ordered Hf₀.₅Ti₀.₅F₃ (Fm3̄m, no. 225) by PBEsol+DMFT -> largest lasting moment of a d shell in the paramagnet 1.969 μB, largest instantaneous moment of a d shell 1.992 μB
chalcopyrite CGSe, Ru_Ga, 1 in every 8 substituted by r2SCANh -> theoretical gap between filled and empty levels 0.000 eV, net spin moment of the cell 1 μB, largest spin moment on one atom 0.913 μB